Within DFT-r2SCAN, Na3Tl2CaO6 (C2/m) is found to have a computed whole band gap of the insulating spin of 2.11 eV.